When an In atom (neighbours O at 2.13, 2.24, 2.25, 2.33 and 2.35 Å; H at 1.85 Å; nearest metal Ga at 3.10 Å; 1.85 Å from the defect) at an O vacancy holding one H (charge +1; as H on metal; the missing O was bonded to 3 In; nearest metals In at 1.9 Å, In at 2.2 Å, In at 2.3 Å, Ga at 2.9 Å and Ga at 3.5 Å) in a-InGaZnO4 obtained at a quenching rate of 3 K ps⁻¹ is calculated with LAK on r2SCAN geometries (remark: such values missed their lab check, which had only other elements; a learned potential made the glass), the ¹¹⁵In nuclear quadrupole coupling constant (C_Q) is -228 MHz and the asymmetry ηQ of the quadrupole coupling tensor is 0.78.